DFT results

According to DD-r2SCANH, a neutral Sn vacancy in SrPbSn2O6 in Imm2 (30-atom cell) (remark: doubtful) has a theoretical largest energy gap near the Fermi level of 1.708 eV.